r2SCAN+rVV10 predicts that Y5Se2S5 (C2/m) has a volume of 23.6 Å³ per atom.
DFT-r2SCAN predicts that La3PBr3 (I4132) has a volume of 31.5 Å³ per atom.
DFT-r2SCAN gives Co2Al (P-3m1) a volume of 11.5 Å³ per atom.
DFT-r2SCAN gives HfTi2C3 (P-3m1) a volume of 10.9 Å³ per atom.
r2SCAN+rVV10 predicts that Dy3Co6Sn5 (Immm) has a volume of 18.2 Å³ per atom.
DFT-r2SCAN gives Fe5CoGa2 (Pbam) a volume of 12.1 Å³ per atom.
DFT-r2SCAN gives Zr8C2O (C2/m) a volume of 18.1 Å³ per atom.
DFT-r2SCAN predicts that Na2SiOS2 (Cmc21) has a volume of 20.2 Å³ per atom.